silver ruthenium vanadium oxide AgRuVO6 (C2/c) | r²SCAN | Neel temperature: 267 K | mean field temperature: 345 K | Curie Weiss temperature: -104 K | magnon bandwidth: 336 meV | fastest magnon speed: 38 km/s | slowest magnon speed: 24 km/s
thallium silver scandium chloride TlAgScCl6 (C2) | r²SCAN+rVV10 | Neel temperature: 23 K | mean field temperature: 40 K | Curie Weiss temperature: -19 K | magnon bandwidth: 26 meV